| Formula | Symmetry | Method | Lowest optical phonon at the zone centre (negative if imaginary) [cm⁻¹] |
|---|---|---|---|
| K6Ag2IBr3 | C2 | PET-MAD-S 1.6 (machine-learned potential) | 31.98 |